Relaxed structures from a DFT study of Mg on B's site next to Mg on B's site in BN (F-43m)

They can include metastable forms and reference structures, such as a clean host or a free molecule. Learned potentials proposed many of the starting structures, and made any amorphous part.

A periodic cell (B126Mg2N128, net moment 2 μB), relaxed in HSE06:
256
Lattice="-7.1926 7.1926 7.1926 7.1926 -7.1926 7.1926 7.1926 7.1926 -7.1926" pbc="T T T"
N 6.29 8.09 -6.29
B 7.201 5.406 -5.401
B 5.394 7.19 -5.391
N 4.499 4.49 -4.484
N 8.133 4.535 -4.504
N 6.293 6.293 -4.494
N 4.497 8.09 -4.492
B 7.24 3.632 -3.623
B 5.394 5.393 -3.592
B 3.598 7.193 -3.591
B 7.185 7.192 -3.591
B 5.391 8.99 -3.595
N 8.146 2.736 -2.704
N 6.29 4.495 -2.698
N 4.492 6.295 -2.692
N 6.287 8.092 -2.697
N 4.494 9.889 -2.703
N 4.306 2.868 -2.51
B 3.521 1.842 -1.754
B 7.298 1.823 -1.774
B 10.796 1.798 -1.798
B 5.369 3.633 -1.758
B 9.015 3.614 -1.799
B 3.582 5.415 -1.786
B 7.19 5.394 -1.8
B 5.391 7.194 -1.798
B 3.599 8.993 -1.805
N 8.146 0.893 -0.861
N 6.289 2.699 -0.898
N 9.9 2.697 -0.9
N 4.481 4.538 -0.856
N 8.089 4.494 -0.905
N 2.689 6.306 -0.892
N 6.287 6.296 -0.902
N 4.497 8.094 -0.902
N 2.706 9.89 -0.911
N 2.616 2.756 -0.841
N 4.307 1.086 -0.73
B 3.55 0.026 0.034
B 7.24 -0.027 0.036
B 10.798 -0.004 0.007
B 14.381 0.002 0
B 1.76 1.804 0.029
B 5.368 1.838 0.037
B 9.015 1.797 0.018
B 12.585 1.794 -0.002
B 3.578 3.628 0.032
B 7.19 3.598 0.001
B 10.79 3.588 -0.008
B 1.787 5.407 0.006
B 5.392 5.414 0.016
B 8.98 5.389 -0.011
B 3.601 7.201 -0.001
B 7.181 7.192 -0.011
B 1.816 8.996 -0.018
N 0.899 -0.891 0.897
N 4.499 -0.887 0.893
N 8.133 -0.907 0.939
N 11.692 -0.902 0.904
N 2.652 0.913 0.94
N 6.29 0.899 0.899
N 9.905 0.895 0.911
N 0.877 2.707 0.917
N 4.481 2.74 0.941
N 8.089 2.692 0.897
N 11.688 2.685 0.89
N 2.683 4.515 0.918
N 6.286 4.498 0.901
N 9.874 4.477 0.88
N 0.897 6.299 0.901
N 4.495 6.305 0.908
N 8.065 6.285 0.879
N 2.712 8.096 0.888
N 6.29 8.093 0.897
N 0.939 9.899 0.861
B 3.603 -1.79 1.792
B 7.201 -1.805 1.81
B 10.795 -1.804 1.806
B 1.781 0.003 1.817
B 5.394 0.004 1.797
B 9.009 -0.003 1.816
B -0.013 1.797 1.81
B 3.582 1.811 1.818
B 7.189 1.796 1.797
B 10.793 1.793 1.8
B 1.787 3.602 1.811
B 5.392 3.613 1.817
B 8.98 3.586 1.792
B -0.007 5.396 1.8
B 3.6 5.405 1.809
B 7.181 5.39 1.793
B 1.821 7.195 1.782
B 5.395 7.199 1.802
B 0.044 9.015 1.763
B 3.606 8.996 1.791
B -1.765 10.808 1.775
B 1.818 10.803 1.784
N -0.729 10.026 2.567
N 4.499 -2.692 2.694
N 8.092 -2.699 2.705
N 2.706 -0.887 2.697
N 6.293 -0.897 2.696
N 9.898 -0.899 2.709
N 0.886 0.9 2.709
N 4.492 0.905 2.698
N 8.09 0.897 2.698
N -0.904 2.696 2.7
N 2.689 2.704 2.71
N 6.287 2.694 2.699
N 9.881 2.685 2.69
N 0.897 4.497 2.703
N 4.495 4.505 2.709
N 8.065 4.475 2.689
N -0.903 6.294 2.697
N 2.707 6.294 2.698
N 6.29 6.294 2.697
N 0.95 8.099 2.662
N 4.498 8.095 2.698
N 2.713 9.9 2.688
B 3.605 -3.589 3.592
B 7.188 -3.596 3.598
B 10.742 -3.562 3.621
B 1.816 -1.78 3.593
B 5.394 -1.794 3.594
B 8.974 -1.78 3.599
B 3.598 0.006 3.596
B 7.185 0.006 3.595
B 1.791 1.799 3.604
B 5.391 1.798 3.598
B 8.984 1.794 3.595
B -0.005 3.598 3.601
B 3.601 3.596 3.604
B 7.181 3.586 3.595
B 10.776 3.581 3.583
B -1.835 5.363 3.56
B 1.821 5.378 3.598
B 5.395 5.398 3.603
B 8.953 5.366 3.578
B 0.094 7.168 3.571
B 3.604 7.194 3.597
B 7.188 7.191 3.595
Mg -1.87 9.019 3.577
B 1.827 9.001 3.586
N -2.866 6.143 4.323
N 8.082 -4.49 4.5
N 2.712 -2.685 4.492
N 6.29 -2.694 4.494
N 9.845 -2.656 4.509
N 0.897 -0.898 4.493
N 4.497 -0.895 4.493
N 8.079 -0.887 4.496
N 2.695 0.899 4.496
N 6.287 0.899 4.495
N 9.888 0.899 4.495
N 0.898 2.696 4.498
N 4.497 2.694 4.497
N 8.078 2.685 4.494
N -0.901 4.495 4.497
N 2.712 4.485 4.5
N 6.29 4.493 4.497
N 9.845 4.454 4.483
N 0.95 6.258 4.503
N 4.498 6.294 4.499
N 8.081 6.289 4.491
N -0.552 8.098 4.502
N 2.709 8.092 4.495
B -3.635 5.361 5.345
B 7.186 -5.392 5.397
B 5.393 -3.598 5.39
B 8.953 -3.567 5.4
B 3.601 -1.796 5.389
B 7.179 -1.786 5.393
B 1.792 -0.001 5.39
B 5.391 0.001 5.394
B 8.984 0.008 5.395
B -0.006 1.798 5.391
B 3.599 1.792 5.397
B 7.186 1.795 5.394
B -1.797 3.599 5.39
B 1.816 3.578 5.399
B 5.396 3.593 5.397
B 8.976 3.58 5.385
B 0.044 5.359 5.418
B 3.606 5.388 5.399
B 7.19 5.395 5.391
Mg -1.87 7.172 5.423
B 1.827 7.182 5.404
B 5.396 7.195 5.394
N 8.082 -6.289 6.299
N 6.29 -4.495 6.294
N 4.496 -2.706 6.282
N 8.07 -2.679 6.303
N 2.689 -0.906 6.282
N 6.288 -0.896 6.292
N 0.885 0.898 6.281
N 4.494 0.894 6.292
N 8.091 0.902 6.292
N -0.899 2.697 6.293
N 2.706 2.685 6.294
N 6.294 2.697 6.293
N -2.691 4.501 6.281
N 0.939 4.458 6.303
N 4.5 4.491 6.297
N 8.092 4.498 6.285
N -4.503 6.301 6.286
N 2.713 6.284 6.303
N 6.292 6.3 6.289
N 4.498 8.089 6.293
N -0.728 6.163 6.43
B 7.178 -3.591 7.198
B 5.387 -1.812 7.177
B 3.583 -0.013 7.177
B 7.188 0.005 7.194
B -1.797 1.801 7.19
B 1.784 1.788 7.177
B 5.396 1.794 7.195
B -3.588 3.603 7.181
B 0.009 3.583 7.2
B 3.605 3.585 7.199
B 7.202 3.603 7.179
B -5.393 5.399 7.185
B -1.765 5.372 7.211
B 1.818 5.38 7.206
B 5.398 5.403 7.184
N 2.652 0.887 8.05
N 6.287 -2.699 8.09
N 4.483 -0.941 8.051
N 6.292 0.901 8.092
N -2.693 2.7 8.087
N 0.899 2.689 8.095
N 4.501 2.685 8.097
N -4.483 4.506 8.081
N -0.892 4.469 8.118
N 2.709 4.484 8.102
N 6.301 4.522 8.065
B 5.387 -3.612 8.977
B 3.571 -1.827 8.962
B 1.76 -0.018 8.962
B 5.357 -0.036 8.96
B 3.557 1.749 8.957
B -0.003 1.795 8.992
B -1.794 3.588 8.999
B 1.799 3.589 8.995
N 4.327 0.727 9.739
N 4.483 -2.738 9.848
N 2.606 -0.951 9.838
N 0.888 0.895 9.885
N -0.9 2.692 9.896
N 2.69 2.69 9.897
B 3.516 -0.086 10.703
B -1.797 1.797 10.791
B 1.788 1.795 10.789
N -0.901 0.9 11.689
N 2.675 0.899 11.688
N -2.694 2.697 11.685
B 1.788 0 12.584

A periodic cell (B126Mg2N128, charge -1, net moment 1 μB), relaxed in HSE06:
256
Lattice="-7.1926 7.1926 7.1926 7.1926 -7.1926 7.1926 7.1926 7.1926 -7.1926" pbc="T T T"
N 6.292 8.09 -6.292
B 7.203 5.386 -5.38
N 4.5 4.501 -4.498
N 8.093 4.492 -4.485
N 6.294 6.294 -4.495
N 4.493 8.097 -4.494
B 3.606 3.605 -3.601
B 7.191 3.595 -3.591
B 5.396 5.398 -3.598
B 3.599 7.2 -3.598
B 7.186 7.197 -3.595
B 5.391 8.99 -3.597
B 10.751 3.624 -3.547
N 8.079 2.703 -2.692
N 2.713 4.508 -2.702
N 6.29 4.499 -2.698
N 9.845 4.537 -2.684
N 4.497 6.298 -2.699
N 6.287 8.092 -2.697
N 4.497 9.887 -2.695
N 11.522 2.851 -2.522
B 3.603 1.798 -1.798
B 7.189 1.801 -1.796
B 1.821 3.615 -1.8
B 5.393 3.594 -1.803
B 8.953 3.624 -1.779
B 3.6 5.397 -1.805
B 7.18 5.407 -1.795
B 5.391 7.194 -1.798
B 3.599 8.985 -1.796
B 1.817 10.77 -1.791
B 10.707 1.877 -1.719
N 0.954 0.892 -0.86
N 8.079 0.905 -0.894
N 2.707 2.697 -0.9
N 6.288 2.698 -0.898
N 4.495 4.486 -0.911
N 8.064 4.517 -0.89
N 2.688 6.287 -0.911
N 6.286 6.298 -0.9
N 4.493 8.087 -0.9
N 2.707 9.877 -0.898
N 0.941 11.648 -0.889
N 9.799 2.75 -0.847
N 11.522 1.075 -0.745
B 0.044 -0.028 0.037
B 3.606 -0.005 0.008
B 7.191 0.005 -0.002
B 10.751 0.05 0.027
B 1.821 1.796 0.018
B 5.393 1.794 -0.002
B 8.953 1.818 0.028
B 12.547 1.835 0.031
B 3.596 3.588 -0.008
B 7.178 3.604 0.008
B 1.785 5.388 -0.012
B 5.385 5.381 -0.015
B 3.583 7.18 -0.014
B 1.784 8.98 -0.014
B 5.395 8.987 0.005
B 0.01 10.776 0.009
B 3.606 10.777 0.01
N 0.941 -0.908 0.94
N 4.5 -0.902 0.904
N 8.093 -0.889 0.895
N 11.694 -0.886 0.893
N 2.713 0.895 0.911
N 6.29 0.899 0.902
N 9.845 0.913 0.941
N 0.896 2.691 0.897
N 4.495 2.685 0.889
N 8.064 2.707 0.921
N 2.681 4.477 0.88
N 6.285 4.494 0.898
N 0.872 6.285 0.878
N 4.483 6.25 0.857
N 2.652 8.079 0.858
N 0.9 9.881 0.903
N 4.502 9.878 0.905
N -0.891 11.662 0.926
B 3.606 -1.807 1.811
B 7.203 -1.784 1.789
B 10.798 -1.785 1.789
B 1.817 -0.006 1.818
B 5.396 -0.002 1.802
B 8.977 0.012 1.813
B 12.588 0.004 1.794
B -0.006 1.793 1.795
B 3.6 1.792 1.8
B 7.18 1.802 1.81
B 10.775 1.812 1.813
B -1.807 3.611 1.813
B 1.785 3.585 1.791
B 5.385 3.582 1.784
B 8.978 3.604 1.81
B -0.015 5.387 1.791
B 3.569 5.367 1.771
B 7.185 5.398 1.801
B -1.799 7.198 1.801
B 1.76 7.174 1.771
B 5.354 7.157 1.768
B 3.559 8.942 1.771
B -0.002 8.986 1.8
B -1.793 10.782 1.806
B 1.804 10.778 1.81
N 4.329 7.917 2.544
N 2.606 6.242 2.645
N 4.502 -2.703 2.71
N 8.134 -2.656 2.688
N 2.707 -0.9 2.711
N 6.294 -0.898 2.698
N 9.899 -0.885 2.696
N 0.898 0.897 2.699
N 4.497 0.898 2.701
N 8.078 0.901 2.71
N -0.907 2.694 2.699
N 2.688 2.685 2.69
N 6.286 2.696 2.701
N 9.881 2.705 2.71
N -2.698 4.506 2.71
N 0.872 4.474 2.688
N 4.483 4.453 2.654
N 8.089 4.498 2.704
N -0.904 6.293 2.697
N 6.291 6.293 2.696
N -2.695 8.096 2.698
N 0.887 8.087 2.692
N -0.901 9.884 2.703
N 2.692 9.881 2.707
B 3.514 7.114 3.518
B 7.236 -3.559 3.568
B 1.784 -1.783 3.608
B 5.395 -1.802 3.6
B 9.009 -1.779 3.59
B 3.599 -0.002 3.603
B 7.186 0.001 3.6
B 1.792 1.793 3.595
B 5.391 1.799 3.598
B 8.984 1.8 3.603
B -3.592 3.595 3.603
B -0.013 3.585 3.594
B 3.583 3.582 3.583
B 7.187 3.6 3.602
B -1.799 5.397 3.601
B 1.76 5.367 3.577
B 5.354 5.365 3.561
B -3.59 7.194 3.597
B -0.004 7.191 3.594
B -1.796 8.99 3.598
B 1.793 8.986 3.602
Mg 5.329 9.007 3.581
N 4.329 6.14 4.321
N 8.147 -4.456 4.488
N 6.292 -2.695 4.493
N 0.885 -0.886 4.497
N 4.493 -0.897 4.501
N 8.091 -0.897 4.493
N 2.696 0.9 4.496
N 6.287 0.9 4.496
N 9.888 0.9 4.496
N 0.885 2.685 4.494
N 4.493 2.696 4.49
N 8.091 2.696 4.499
N -4.48 4.484 4.5
N -0.903 4.493 4.496
N 2.652 4.454 4.483
N 6.292 4.494 4.498
N -2.695 6.294 4.499
N 0.887 6.289 4.49
N -4.484 8.092 4.496
N -0.902 8.092 4.496
N 2.676 8.092 4.496
N -2.695 9.89 4.492
B 3.559 5.368 5.346
B 7.296 -5.367 5.422
B 5.354 -3.565 5.431
B 3.583 -1.783 5.408
B 7.187 -1.801 5.389
B 1.792 0.006 5.396
B 5.391 0 5.393
B 8.984 -0.001 5.389
B -0.006 1.795 5.394
B 3.599 1.801 5.388
B 7.186 1.798 5.391
B -1.797 3.593 5.397
B 1.784 3.583 5.384
B 5.395 3.601 5.391
B -3.587 5.387 5.4
B -0.002 5.397 5.39
B 7.237 5.358 5.424
B -5.366 7.182 5.406
B -1.796 7.195 5.393
B 1.793 7.199 5.389
Mg 5.329 7.177 5.41
N 6.291 -4.494 6.295
N 4.483 -2.654 6.337
N 8.089 -2.699 6.287
N 2.688 -0.886 6.301
N 6.286 -0.897 6.29
N 0.898 0.903 6.292
N 4.497 0.902 6.29
N 8.078 0.898 6.281
N -0.898 2.697 6.293
N 2.707 2.699 6.28
N 6.294 2.697 6.293
N -2.693 4.491 6.297
N 0.9 4.5 6.284
N 4.502 4.502 6.281
N -4.478 6.284 6.304
N -0.901 6.3 6.288
N 2.692 6.304 6.284
N -2.695 8.089 6.293
N 6.464 6.163 6.424
B 3.569 -3.568 7.22
B 7.185 -3.599 7.19
B 1.785 -1.786 7.2
B 5.385 -1.783 7.207
B -0.006 0.006 7.196
B 3.6 0.007 7.191
B 7.18 -0.002 7.181
B 1.817 1.805 7.174
B 5.396 1.801 7.189
B 0.01 3.606 7.179
B 3.606 3.606 7.18
B -5.374 5.378 7.209
B -1.793 5.403 7.185
B 1.804 5.406 7.182
B 5.429 5.378 7.21
N 4.483 -4.451 8.134
N 2.681 -2.677 8.111
N 6.285 -2.695 8.094
N 0.896 -0.892 8.094
N 4.495 -0.886 8.102
N -0.901 0.902 8.091
N 2.713 0.904 8.08
N 6.29 0.9 8.089
N 0.941 2.708 8.051
N 4.5 2.701 8.087
N -4.482 4.483 8.105
N -0.891 4.523 8.065
N 2.711 4.509 8.079
B 3.596 -1.789 8.999
B 1.821 0.003 8.973
B 0.044 1.828 8.955
B 3.606 1.804 8.983
B -1.763 3.614 8.974
B 1.819 3.613 8.974
N -0.728 2.828 9.759
N 2.707 -0.898 9.891
N 0.954 0.907 9.851
N 2.714 2.708 9.88
B 1.821 -1.816 10.792
B 0.104 -0.026 10.762
B 1.826 1.81 10.778
N 0.954 -0.938 11.696
N -0.532 0.9 11.688

A periodic cell (B126Mg2N128, charge -2), relaxed in HSE06:
256
Lattice="-7.1926 7.1926 7.1926 7.1926 -7.1926 7.1926 7.1926 7.1926 -7.1926" pbc="T T T"
B 5.404 7.178 -5.38
N 6.296 6.285 -4.491
N 4.505 8.07 -4.469
B 3.596 3.6 -3.591
B 5.401 5.387 -3.59
B 3.6 7.181 -3.584
N 2.697 4.495 -2.692
N 6.291 4.491 -2.695
N 4.493 6.29 -2.69
N 2.697 8.089 -2.694
B 3.598 1.801 -1.8
B 10.821 1.776 -1.76
B 1.797 3.597 -1.795
B 5.401 3.6 -1.801
Mg 8.967 3.573 -1.776
B 3.596 5.393 -1.795
B 7.17 5.428 -1.76
B 5.38 7.206 -1.788
B 3.591 8.994 -1.796
B 1.8 10.792 -1.799
N 2.699 2.701 -0.902
N 6.295 2.707 -0.907
N 0.901 4.489 -0.897
N 4.492 4.501 -0.898
N 2.694 6.289 -0.902
N 6.251 6.336 -0.885
N 4.482 8.102 -0.898
N 2.693 9.891 -0.902
N 10.055 2.547 -0.735
N 7.941 4.662 -0.735
B 3.602 0.007 -0.007
B 10.803 -0.013 0.013
B 1.806 1.799 -0.003
B 5.404 1.812 -0.012
B 9.038 1.774 0.031
B 0.013 3.582 0.013
B 3.599 3.603 -0.004
B 7.168 3.644 0.031
B 1.794 5.387 -0.004
B 5.38 5.409 0.013
B 3.587 7.192 -0.003
B 1.791 8.983 -0.007
N -0.88 0.879 0.916
N 2.702 0.913 0.881
N 6.307 0.913 0.883
N 9.903 0.857 0.942
N 0.912 2.69 0.908
N 4.496 2.713 0.888
N 8.101 2.707 0.904
N -0.858 4.482 0.943
N 2.696 4.495 0.9
N 6.251 4.509 0.943
N 0.897 6.278 0.888
N 4.481 6.301 0.908
N 2.691 8.077 0.881
N 0.886 9.877 0.88
B 10.791 -1.805 1.805
B 1.809 0.011 1.781
B 5.412 0.018 1.776
B 9.003 -0.013 1.81
B 0.014 1.788 1.813
B 3.605 1.817 1.779
B 7.205 1.811 1.789
B 10.808 1.771 1.832
B -1.772 3.576 1.832
B 1.804 3.594 1.805
B 5.381 3.609 1.81
B 8.996 3.602 1.799
B 0.012 5.382 1.81
B 3.589 5.397 1.805
B 7.165 5.414 1.832
B 1.788 7.174 1.779
B 5.379 7.203 1.813
B -0.018 8.973 1.777
B 3.584 8.979 1.781
B 1.786 10.777 1.782
B -0.012 12.575 1.781
N 2.706 -0.857 2.641
N 2.688 9.847 2.641
N 0.856 11.679 2.641
N 8.093 -2.694 2.698
N 6.339 -0.886 2.652
N 9.892 -0.912 2.71
N 0.907 0.896 2.701
N 4.508 0.945 2.652
N 8.104 0.905 2.694
N -0.878 2.687 2.724
N 2.7 2.699 2.698
N 6.299 2.71 2.694
N 9.896 2.692 2.708
N -2.693 4.489 2.708
N 0.911 4.493 2.71
N 4.482 4.498 2.71
N 8.086 4.502 2.708
N -0.906 6.28 2.694
N 2.693 6.291 2.698
N 6.272 6.303 2.724
N 0.885 8.046 2.652
N 4.486 8.094 2.701
N -0.946 9.877 2.651
B 1.806 -1.807 3.517
B 7.185 -3.589 3.603
B 5.424 -1.761 3.554
B 8.99 -1.801 3.602
B 0.009 -0.01 3.608
B 3.633 0.03 3.554
B 7.207 0.012 3.583
B -1.79 1.79 3.611
B 1.805 1.791 3.603
B 5.406 1.813 3.583
B 8.997 1.801 3.596
B -3.595 3.594 3.599
B 0.011 3.592 3.609
B 3.592 3.596 3.602
B 7.195 3.603 3.596
B -1.802 5.388 3.596
B 1.801 5.394 3.602
B 5.382 5.399 3.609
B -0.012 7.178 3.583
B 3.588 7.2 3.603
B -1.814 8.979 3.583
B 1.761 8.961 3.554
B -0.03 10.752 3.554
N 2.697 -2.697 4.171
N 4.651 -0.743 4.33
N 0.742 9.733 4.33
N 4.497 -4.498 4.503
N 8.093 -4.492 4.503
N 6.295 -2.694 4.497
N 0.896 -0.896 4.503
N 8.093 -0.899 4.493
N -0.902 0.901 4.504
N 2.7 0.901 4.497
N 6.333 0.939 4.486
N -2.697 2.697 4.5
N 0.902 2.699 4.503
N 4.495 2.699 4.493
N 8.101 2.707 4.496
N -4.496 4.495 4.498
N -0.897 4.495 4.499
N 2.697 4.495 4.501
N 6.291 4.496 4.499
N -2.708 6.283 4.496
N 0.898 6.291 4.493
N 4.491 6.292 4.503
N -4.496 8.094 4.499
N -0.939 8.052 4.486
N 2.693 8.089 4.498
N -2.7 9.889 4.493
B 5.419 0.026 5.347
B -0.026 8.965 5.347
B 5.415 -3.63 5.433
Mg 3.619 -1.775 5.417
B 7.185 -1.802 5.392
B 1.764 0.022 5.433
B 8.987 -0.003 5.392
B -0.014 1.812 5.404
B 3.592 1.791 5.392
B 7.204 1.81 5.386
B -1.802 3.601 5.397
B 1.798 3.595 5.397
B 5.391 3.594 5.392
B -3.6 5.392 5.393
B 0.002 5.397 5.392
B 3.595 5.395 5.397
B 7.195 5.39 5.397
B -5.39 7.19 5.397
B -1.811 7.18 5.386
B 1.801 7.199 5.392
B 5.407 7.179 5.405
N 6.335 -4.538 6.308
N 6.291 -0.909 6.286
N 0.856 0.941 6.308
N 4.485 0.897 6.286
N 8.089 0.895 6.287
N -0.91 2.71 6.294
N 2.69 2.7 6.295
N 6.289 2.696 6.287
N -2.699 4.499 6.291
N 0.903 4.497 6.291
N 4.49 4.493 6.291
N 8.092 4.492 6.291
N -4.493 6.293 6.291
N -0.896 6.295 6.287
N 2.703 6.291 6.295
N 6.303 6.281 6.294
N 4.538 8.049 6.308
N -6.281 8.081 6.294
N -2.696 8.096 6.287
N 0.909 8.093 6.286
N 4.645 -2.864 6.457
N 2.53 -0.749 6.457
B 5.421 -5.421 7.219
B 5.417 -1.846 7.224
B -0.028 0.027 7.219
B 3.547 0.024 7.224
B 7.182 -0.014 7.18
B -1.81 1.809 7.196
B 1.783 1.812 7.205
B 5.38 1.788 7.18
B -3.599 3.599 7.192
B 0 3.605 7.189
B 3.588 3.593 7.189
B 7.185 3.59 7.185
B -5.393 5.392 7.192
B -1.791 5.401 7.185
B 1.805 5.398 7.189
B 5.393 5.386 7.189
B -7.182 7.181 7.196
B 0.013 7.203 7.18
B 3.668 -3.669 7.264
B 1.725 -1.726 7.264
N 2.697 -2.697 8.112
N 4.485 -0.909 8.096
N -0.92 0.919 8.109
N 2.683 0.941 8.135
N 6.279 0.885 8.076
N -2.7 2.7 8.083
N 0.891 2.711 8.101
N 4.479 2.696 8.08
N -4.496 4.495 8.081
N -0.885 4.501 8.074
N 2.697 4.495 8.093
N 6.278 4.49 8.074
N -6.292 6.291 8.083
N -2.685 6.306 8.073
N 0.914 6.294 8.08
N 4.502 6.28 8.101
N 4.545 -4.546 8.179
N 0.848 -0.848 8.179
B 3.59 -1.804 8.992
B 1.778 0.027 9.025
B 5.381 -0.013 8.982
B -0.011 1.813 9.005
B 3.583 1.811 9.002
B -1.787 3.608 8.974
B 1.795 3.603 8.997
B 5.375 3.587 8.971
B -3.585 5.406 8.975
B 0.018 5.404 8.971
N -2.656 4.504 9.834
N 2.69 -0.894 9.901
N 0.889 0.92 9.916
N 4.482 0.893 9.887
N -0.902 2.706 9.894
N 2.694 2.71 9.903
N 4.493 4.492 9.891
B -3.606 3.605 10.71
B 1.795 -1.796 10.792
B -0.009 0.009 10.804
B 3.589 -0.003 10.789
B -1.809 1.808 10.801
B 1.793 1.81 10.802
N 0.898 -0.899 11.693
N -0.898 0.897 11.697
B 0.013 1.785 12.597
